When a 5-layer stack of WSe2 in AbA CaC BcB CaC AcA stacking (stacking written from the bottom layer up, anion sites capitalized) is calculated with HSE06 on r²SCAN+rVV10 geometries (remark: not checked against measurements), the conduction band minimum relative to the vacuum above (at 0.53 of the way from Γ to K) is -3.615 eV, the share of the conduction band minimum on layer 1 from the bottom is 5 %, the share of the conduction band minimum on layer 2 from the bottom is 20 %, the share of the conduction band minimum on layer 3 from the bottom is 37 %, the share of the conduction band minimum on layer 4 from the bottom is 27 % and the share of the conduction band minimum on layer 5 from the bottom is 11 %.
We ran HSE06 on r²SCAN+rVV10 geometries on a 5-layer stack of WS2 in AbA CaC AcA BaB AbA stacking (stacking written from the bottom layer up, anion sites capitalized) (remark: not checked against measurements) and found that its conduction band minimum relative to the vacuum above (at K) is -3.803 eV, its share of the conduction band minimum on layer 1 from the bottom is 0.00 %, its share of the conduction band minimum on layer 2 from the bottom is 0.00 %, its share of the conduction band minimum on layer 3 from the bottom is 0.00 %, its share of the conduction band minimum on layer 4 from the bottom is 100 % and its share of the conduction band minimum on layer 5 from the bottom is 0.00 %.
We ran rev-vdW-DF2 with spin-orbit coupling on a 5-layer stack of MoS2 in AbA BcB CaC BcB AbA stacking (stacking written from the bottom layer up, anion sites capitalized) (remark: not checked against measurements) and found that its conduction band minimum relative to the vacuum above (at 0.56 of the way from Γ to K) is -4.525 eV, its share of the conduction band minimum on layer 1 from the bottom is 15 %, its share of the conduction band minimum on layer 2 from the bottom is 24 %, its share of the conduction band minimum on layer 3 from the bottom is 22 %, its share of the conduction band minimum on layer 4 from the bottom is 24 % and its share of the conduction band minimum on layer 5 from the bottom is 15 %.
When a parallel bilayer of BN in Ab Bc stacking (at -4% biaxial strain, sites lettered from the bottom, anions in capitals) is calculated with r²SCAN+rVV10 (remark: not checked against measurements; the conduction edge is a shallow state that may depend on the vacuum's width), the conduction band minimum relative to the vacuum above (at Γ) is -0.723 eV, the share of the conduction band minimum on layer 1 from the bottom is 45 % and the share of the conduction band minimum on layer 2 from the bottom is 55 %.